Computed values

| crystal | space group | system | functional | remark | result | expt. |
|---|---|---|---|---|---|---|
| AuCu | No. 164 | - | r2SCAN+SOC | - | energy of formation 0.0 eV/atom | AuCu (AuCu I, P4/mmm): formation enthalpy = -17.9 kJ/mol, or -0.0929 eV/atom (298 K) |
| WRuIr2 | P4/mmm | - | HSE06 | doubtful: it includes the strain energy of another functional's geometry | energy of formation -0.3 eV/atom | - |
| Ti$_2$TaHfN$_4$ | No. 25 | in the HfZrTi$_2$N$_4$ lattice | r2SCAN | - | electron-phonon coupling constant λ 0.622; electrons' mean free path at 300 K 3.894 nm | - |
| Ta3NbPt4 | Fmm2 | - | LDA | doubtful: it includes the strain energy of another functional's geometry | energy of mixing from NbPt and TaPt in the Pmma structure -2.455 meV/atom | - |
| Ag$_2$ScY | No. 123 | - | HSE06 | - | bulk modulus 75 GPa | - |
| CuPtLaCa | No. 156 | - | HSE06 | - | volume 26 Å³/atom | - |
| BiNb$_2$Cs$_3$O$_9$ | No. 164 | - | PBEsol | - | elastic constant C33 273.6 GPa; elastic constant C44 102.2 GPa; Poisson's ratio (Hill average) 0.217; longitudinal speed of sound in a polycrystal 6.202 km/s; transverse speed of sound in a polycrystal 3.728 km/s; elastic Debye temperature 504.7 K | - |
| Pt$_3$TiZr$_2$GeSi$_2$ | No. 44 | - | PBE0 | - | calculated smallest direct gap 2.573 eV | - |
| BiSbTe5 | Cm | - | rVV10 | - | lowest optical phonon at the zone centre (negative if imaginary) 33.83 cm⁻¹ | - |
| BiTeF | No. 166 | - | HSE06 | - | volume 26 Å³/atom | - |
| PtLaI | No. 164 | - | HSE06+D3 | without LO-TO splitting | top optical phonon 169 cm-1 | - |
| Sc2GaN3 | Immm | on the lattice of Sc2AlN3 | HSEsol | - | calculated smallest direct gap 2.751 eV | - |
| YPdP | P63/mmc | +1% biaxial strain in the (0001) plane | r2SCAN | - | strain normal to the (0001) plane -1.052 % | - |
| NaBiTi2O6 | Imm2 | on the lattice of NaBiHf2O6 | PBEsol | without LO-TO splitting | top optical phonon 760 cm-1 | - |
| Ba2ZrTaO6 | Fm-3m | - | PBEsol | - | calculated band gap 0.0 eV | - |
| Ca$_2$AsCl | No. 123 | - | PBEsol | - | lowest optical phonon at the zone centre (negative if imaginary) 83.77 cm⁻¹ | - |
| RhScLiAs | No. 216 | - | r2SCAN50 | - | calculated band gap 2.9 eV | - |
| rutile MoO$_2$ | - | - | HSE06 | - | lowest optical phonon at the zone centre (negative if imaginary) 172.0 cm⁻¹ | - |
| ZnCdMg$_2$Te$_2$Se$_2$ | No. 25 | - | r2SCAN+SOC | - | energy of formation -0.9 eV/atom | - |
| SrCa2Ga4 | Immm | - | PBEsol | - | elastic Debye temperature 294.5 K | - |
| Sr$_2$CP$_2$ClBr | No. 8 | - | r2SCAN | doubtful | mean electron mass 3.42 m_e | - |
| Al5As2Sb3 | I-4m2 | - | r2SCAN | - | lowest optical phonon at the zone centre (negative if imaginary) 57.81 cm⁻¹; mean lattice thermal conductivity at 300 K 33.92 W/(m K); lattice thermal conductivity across the c axis at 300 K 39.89 W/(m K); mean lattice thermal conductivity at 300 K with a single isotope of each element 34.68 W/(m K) | - |
| Zn$_4$HfMg | No. 191 | - | r2SCAN+D3(BJ)-ATM | - | density of states within about 0.2 eV of the Fermi level 0.267 states/eV per atom | - |
| SrZnSO5 | C2/c | - | HISS | - | calculated band gap 4.7 eV | - |
| 1T-HfSe2 | P-3m1 | at 3 GPa | SCAN+rVV10 | - | volume 23 Å³/atom | - |
| CdPbBi2 | I-42d | - | r2SCAN+SOC | - | calculated band gap 0.0 eV | - |
| SiSbTe3 | R-3 | - | optPBE-vdW | - | energy of formation -0.1 eV/atom | - |
| GaAl$_3$Au$_4$Mg$_4$ | No. 215 | - | HSE06 | without LO-TO splitting | top optical phonon 278 cm-1 | - |
| MgHf2O5 | Cmcm | - | PBEsol | - | mean electron mass 0.48 m_e | - |
| NbFr$_2$OF$_5$ | No. 107 | - | PBEsol | - | shear modulus (Hill average) 4.73 GPa; Young's modulus (Hill average) 12.76 GPa; elastic constant C11 20.59 GPa; elastic constant C12 11.68 GPa; elastic constant C13 10.54 GPa | - |
| PbBrI | R-3m | at 3 GPa | HSE06+D3 | - | calculated smallest direct gap 2.593 eV | - |
| TaAu | P4/nmm | 2 + 2 superlattice | r2SCAN | - | volume 18 Å³/atom | - |